According to rev-vdW-DF2, ZrNb5C4 (space group P3m1) has a density of states within about 0.2 eV of the Fermi level of 0.609 states/eV per atom. At the HSE06 level, orthorhombic V2CSn (space group Ama2, #40) shows a density of states within about 0.2 eV of the Fermi level of 0.390 states/eV per atom. According to r2SCAN, hexagonal CoCu7 (space group P-6m2, #187) has a density of states within about 0.2 eV of the Fermi level of 0.400 states/eV per atom, a spin polarisation near the Fermi level of -17.96 % and a largest spin moment on one atom of 1.753 μB. According to HISS, hexagonal LaHgPb (space group P63mc, #186) has a density of states within about 0.2 eV of the Fermi level of 0.581 states/eV per atom. At the r2SCAN+D3(BJ) level, θ-Al2Cu (space group I4/mcm, #140) (+2.4% biaxial strain in the (100) plane) shows a density of states within about 0.2 eV of the Fermi level of 0.324 states/eV per atom, an energy relative to the unstrained cell of 9.813 meV/atom and a mean in-plane stress, positive in tension of 4.395 GPa. At the PBEsol level, tetragonal InAu2Sb (space group P4/mmm, #123) (-0.5% uniaxial strain along [100]) shows a density of states within about 0.2 eV of the Fermi level of 0.394 states/eV per atom and a mean Fermi velocity of 10.63 10⁵ m/s. According to PBEsol, tetragonal Ca3NdPd4 (space group P4/mmm, #123) has a density of states within about 0.2 eV of the Fermi level of 1.048 states/eV per atom, a spin polarisation near the Fermi level of 68.54 % and a largest spin moment on one atom of 3.061 μB. According to HSE06, Bi2STeH2 (space group P-3m1) has a density of states within about 0.2 eV of the Fermi level of 0.024 states/eV per atom.